1. cubic Au (Fm3̄m), vacancy-mediated copper diffusion on the gold sublattice, path: the lowest for long-range travel: DFT (r2SCAN) (remark: a rival form or path lies close; the same calculation in PBEsol missed its lab check) minimum eigenvalue of ΔPij = Pij(saddle) − ⟨Pij(ground state)⟩, averaged over orientations, P being the elastic dipole tensor (positive for expansion) 1.3 eV, middle principal value of the elastic dipole difference between the transition state and the orientational average of the ground state, positive for expansion 2.1 eV, largest eigenvalue of ΔPij = Pij(saddle) − ⟨Pij(ground state)⟩ averaged over orientations (positive for lattice expansion) 4.9 eV
2. an N vacancy near the interface of SiO2 on Si3N4, 6.2 Å into the amorphous Si3N4 from interface 2, at a site bonded to 3 Si, Fermi level at the VBM of amorphous Si3N4, against N2 molecules: hybrid DFT (HSE06) (remark: one site in one model; includes a wider rearrangement of the stack; not converged with the cell's size; not checked against measurements) formation energy (q = +3) 0.98 eV
3. a-SiBCN (8 at.% H, Si₂₈B₂₄N₅₄C₈H₁₀ supercell), reaction Si-C + HF → Si-F + H-C of one molecule with one Si-C bond, single bond of length 1.82 Å chosen for a low saddle-point energy, nearest neighbours 3 N and 1 C for the attacked Si, 1 B and 2 Si for the leaving C, angles to the bond at the latter 106° and 133°: transition-state theory on r²SCAN+rVV10 (remark: not checked against measurements; the glass is a bond-switching model; other bonds change too; this glass's gap and easiest reactions may be those of defects; may be several orders of magnitude too high; the attacked bond doesn't fully break; no tunnelling or back reaction) decadic logarithm of the rate coefficient in s⁻¹ for a molecule in the site neighbouring the bond at 25 °C 9.9
4. the reaction cyclo[CH(O)CHCH2CH2CHCH]* → chd* + O* on Ir(211), chd: 1,3-cyclohexadiene: harmonic transition-state theory on optB88-vdW//rev-vdW-DF2 (remark: the same calculation in rev-vdW-DF2 missed its lab check on barriers) log10(kf/s⁻¹) at 200 °C 3.0, log10(kf/s⁻¹) at 300 °C 4.7, log10(kf/s⁻¹) at 400 °C 6.0, 300 °C reverse rate constant per site at unit coverages, log10(k/s⁻¹) -9.6
5. Pd5CdAs (P4/mmm), r2SCAN structure: r²SCAN + SOC + Boltzmann transport with a constant mean free path (remark: the same calculation in r2SCAN missed its lab check) apparent carrier concentration from the magnitude of the mean Hall coefficient at 295 K 2.45 ×10²² cm⁻³, Hall mobility at 295 K divided by the mean free path in nm 1.67 cm²/Vs
6. H⁺ release from aqueous [Ti(OH)₃(H₂O)₃]⁺ to form dissolved [Ti(OH)₄(H₂O)₂]: r²SCAN-D4/SMD//B3LYP-D4 with 12 explicit outer waters (remark: the same calculation in ωB97M-V/SMD missed its lab check; the method's mean absolute error on like measurements is 2.6 log units) pK_a at 25 °C 6.0
7. m-HfO₂, substitutional tungsten impurity at the hafnium site, charge -2, spin 1, about C1 symmetry, nucleus: W with 6 O at 2.03 to 2.36 Å, part of the defect and with the most spin: DD-PBE0 on HSE06 geometries (remark: transition-metal guests' couplings missed their lab check; this charge is never the stable one; the orbital term is left out, and may be large; the isotropic part lacks core polarization) anisotropic ¹⁸³W hyperfine coupling constant b (A∥ = a + 2b) 6.86 MHz
8. H-Si(100) surface (2×1, 1 H on each dimer atom), etch step (*Si)2(*SiH)CH + F2(g) → (*Si)2CHF + *SiHF (F2 breaking the C-Si dimer bond; C in place of the reacting Si atom), periodic slab with a lateral area of 1.18 nm²: r²SCAN+rVV10 (remark: the product probably lies well above its usual form) zero-point term in the energy of reaction, referenced to the separated reactants 0.09 eV
9. hydroxylated monoclinic ZrO₂(1̄11) with 4.5 bridging OH nm⁻², reaction O-[C3H9Si]* + MoCl5 → O-MoCl4* + [C3H9Si]Cl at a full inhibitor layer of (dimethylamino)trimethylsilane (bound by SiMe3(NMe2) + H* → SiC3H9* + C2H7N; 3.0 per nm²), less one molecule per cell,, lateral cell area: 1.33 nm²: rev-vdW-DF2//r²SCAN+rVV10 (remark: not checked against measurements; an unconfirmed saddle; other bonds change too) ETS relative to the separated reactants -0.53 eV, ETS − EIS, with the adsorbed state as initial state (IS) 1.15 eV
10. α-Al₂O₃ (R3̄c), substitutional fluorine impurity at the oxygen site next to hydrogen at an interstitial site, charge -1, spin 1/2, about C1 symmetry, nucleus: Al with 1 H at 1.58 Å and 5 O at 1.88 to 2.15 Å, 3.6 Å from the atom with the most spin: DD-PBE0 on HSE06 geometries (remark: this charge is never the stable one; the isotropic part lacks core polarization) isotropic hyperfine parameter a for ²⁷Al 287 MHz, b(²⁷Al) = (A∥ − A_iso)/2 9.66 MHz
11. interstitial O in amorphous In-Ga-Zn oxide (In:Ga:Zn = 3:2:1), at a site where it rests at charge 0 as a peroxide ion, with O bonded to In at 2.13 Å, and O bonded to In at 2.26 Å, In at 2.36 Å, In at 2.37 Å: HSE06 (relaxed in HSE06) (remark: a learned potential made the glass; not checked against measurements, and a related check on crystals missed; the RPA puts such levels lower in energy; one site in one model) E_CBM - E(−2/0) 0.65 eV
12. non-crystalline In–Ga–Zn oxide with [In]:[Ga]:[Zn] = 1:1:2, Ga atom (bonded to 4 O and 1 H; to 5 O without the defect; 1.82 Å from the defect) at an O vacancy holding one H (charge +1; as H on metal; the missing O was bonded to 2 Ga and 1 Zn; nearest metals Ga at 1.7 Å, Ga at 1.9 Å, Zn at 2.0 Å, In at 3.2 Å and Zn at 3.4 Å): HSE06 on r²SCAN geometries (remark: such values missed their lab check; a learned potential made the glass) ⁷¹Ga C_Q 42.2 MHz
13. NH₃* + O* → NH₂* + OH* step on the (321) surface of Mo: RPBE//rev-vdW-DF2 (remark: a lower minimum lies just before the saddle) barrier height from the separately adsorbed reactants 0.61 eV
14. silanol-terminated SiO₂(101) in the α-cristobalite structure, αOH = 4.9 OH/nm² (single silanols only), reaction O-Si(SiCl3)Cl2* + H → O-Si(SiCl3)Cl* + HCl (ligand's removal by a hydrogen atom; following O-H* + Si2Cl6 → O-Si(SiCl3)Cl2* + HCl; the grafted Si is bonded to one O of the surface; SiCl3 = trichlorosilyl), 1.63 nm² slab cell: rev-vdW-DF2//r²SCAN+rVV10 (remark: not checked against measurements) surface reaction barrier from the adsorbed reactant, E_act 0.34 eV, ETS relative to separated reactants 0.30 eV, Ea,rev (from adsorbed products) 0.60 eV, overall energy barrier including desorption (largest rise from any state to a later one) 0.34 eV
15. O vacancy holding two H in amorphous In-Ga-Zn oxide (In:Ga:Zn = 1:3:6), site mean: r²SCAN + transition-state theory (remark: a learned potential made the glass; not checked against measurements) log10 k, k in s⁻¹, for the lowest-barrier conversion of two H on metals into one H on metal and one hydroxyl, charge state 0, 100 °C -1.1, log10 k, k in s⁻¹, for the lowest-barrier conversion of two H on metals into one H on metal and one hydroxyl, charge state 0, 250 °C 3.0, log10 k, k in s⁻¹, for the lowest-barrier conversion of two H on metals into one H on metal and one hydroxyl, charge state 0, 400 °C 5.3
16. antipolar Pbca phase of Hf₀.₅Zr₀.₅O₂ with Pb substituted on 9.38% of the cation sites and 4.69% of the O sites vacant for charge compensation, zero external stress, random alloy modelled by one Zr₁₅Hf₁₄Pb₃O₆₁ SQS: DFT (PBEsol) (remark: not checked against measurements) E − E_Pca2_1 -9.1 meV per formula unit
17. adsorbed CH₃F on clean TiN(100), coverage 0.86 × 10¹⁴ cm⁻², molecular state: vdW-DF2 (remark: the program warned about an electronic state) d_min(F_ads-Ti_surf) 2.41 angstrom
18. bare AlN(10-10), surface Al atom (bonded to 3 N, and to C of the adsorbate; 0.1 Å below the adsorbate-free surface's top heavy atom) beside reacted SiMe4 (split into C3H9Si (on Al and N) and CH3 (on Al)), coverage 1.08 per nm²: r²SCAN+rVV10 (remark: other products may be lower) smallest bonded Al–N distance 1.76 angstrom, maximum bond distance r_max(Al–N) 1.86 angstrom, bond length between surface Al and adsorbate C 2.32 angstrom
19. first transition state in the aqueous cleavage of the Si-Si bond of Si(SiH3)2(OH)-SiH3 (a cluster model of silicon) by HF with HCl, 3 further explicit waters, etchant at 1 mol/L, its parts already together, associative path; at this point: Si-F forms and 2 H transfers: ωB97M-V/SMD//B3LYP-D4 Si-Si Wiberg bond order (bond to the leaving group) 0.84, net atomic charge of the silicon centre from intrinsic atomic orbitals 0.69 e, partial charge on the leaving silicon from intrinsic atomic orbital analysis 0.19 e, Wiberg index of the developing Si···F bond 0.28
20. amorphous form of InGaZnO₄, Zn atom (bonded to 4 O; 2.53 Å from the defect) at interstitial H (charge -1; as a hydroxyl; nearest metals Zn at 2.3 Å, Zn at 2.5 Å, Zn at 2.6 Å, In at 2.7 Å and Ga at 3.3 Å): DFT (r2SCAN) (remark: not checked against measurements; a learned potential made the glass; it may ionize in a larger cell; metals trap two of the electrons, and in HSE06 such forms are almost never as stable as charge +1; without the cell's charged background, about 0.2 eV higher per unit of positive charge; with the core hole its sign may differ) initial-state Zn 1s binding energy relative to the average for zinc in the defect-free film -0.03 eV, initial-state Zn 1s core-level binding energy shift relative to the same atom in the defect-free structure 0.48 eV
21. wurtzite GaN with As on 8.33% of the anion sites, stress-free, Ga48N44As4 cell, uniform polarization reversal through the layered hexagonal structure: r²SCAN+rVV10 cell volume per cation at the saddle point 24.23 Å3, (c/a)_TS 1.495, computed bandgap energy (at the transition state) 1.41 eV
22. V_O near the a-HfO₂/a-InGaZnO₄ interface, 6.5 Å from interface 2 in a-InGaZnO₄, coordinated by 1 Ga, 1 In and 1 Zn: hybrid DFT (HSE06) (remark: one site in one model) net spin moment of the cell at charge +1 1 μ_B, shortest distance between neighboring atoms across the vacancy, Ga-Zn, charge state +1 3.58 angstrom, maximum Hirshfeld spin moment on a single atom (Ga), charge state +1 0.46 μ_B
23. MoO₂F₂ + HCHO → Mo(HCOO)(OH)F₂ (addition, gas phase): ωB97M-V//ωB97X-D3(BJ) (remark: not checked against measurements) TS enthalpy at 298 K vs. separated reactants (triplet path, step 2 of 2) 253.0 kJ mol⁻¹
24. gaseous BCl2(Me-amd)⁺, doublet, cation of: dichloro(N,N'-dimethylacetamidinato)borane: ωB97X-D3(BJ) zero-point vibrational energy (ZPVE) 3.758 eV